Calculated properties

compound; space group; system; theory; remark; log10 of the equilibrium concentration of dissolved I in atoms per host atom at 100 °C; log10 of the equilibrium concentration of dissolved I in atoms per host atom at 400 °C; log10 of the equilibrium concentration of dissolved I in atoms per host atom at 800 °C
TiAlN2; I4_1/amd; interstitial I (I_i), I on the N site with the host atom pushed off it, p(HI) = p(H2) = 1 bar, assuming no compound formation; DFT (r2SCAN); "not checked against measurements; the small cell strains the interstitial, raising its energy"; -204.3; -115.8; -74.6
TaC; Fm-3m; interstitial I (I_i), I on the C site with the host atom pushed off it, p(I2) = 1 bar, assuming no compound formation; PBEsol on rescaled r2SCAN geometries; "not checked against measurements; the small cell strains the interstitial, raising its energy"; -191.3; -108.1; -69.5
RhAl; Pm-3m; interstitial I, under 1 bar each of HI and H2, if no compound forms; RPBE on rescaled r2SCAN geometries; "not checked against measurements; the small cell strains the interstitial, raising its energy"; -160.7; -91.3; -59.1